First-principles data

c-BN, Cr$_{B}$ center, charge +1, spin 1, about Td symmetry, nucleus: N with 3 B at 1.56 Å and 1 Cr at 1.77 Å, 1.77 Å from the atom with the most spin, mean of 4 alike by HSE06 -> ¹⁴N principal hyperfine coupling constant (smallest in magnitude) -3.22 MHz, ¹⁴N HFC principal value A$_{ii}$ (second largest in magnitude) -3.22 MHz, A(¹⁴N) principal value (largest in magnitude) -6.64 MHz, core spin-polarisation contribution to the ¹⁴N Fermi contact term 1.24 MHz
wurtzite AlN [P63mc], Ge on Al's site next to interstitial N, charge -1, spin 1/2, about Cs symmetry, nucleus: N with 3 Al at 1.87 to 1.89 Å and 1 Ge at 1.96 Å, 1.96 Å from the atom with the most spin, mean of 2 alike by HSE06 (remark: this charge is never the stable one) -> ¹⁴N principal hyperfine coupling constant (smallest in magnitude) 45.1 MHz, ¹⁴N HFC principal value A$_{ii}$ (second largest in magnitude) 45.4 MHz, A(¹⁴N) principal value (largest in magnitude) 63.2 MHz, core spin-polarisation contribution to the ¹⁴N Fermi contact term -5.22 MHz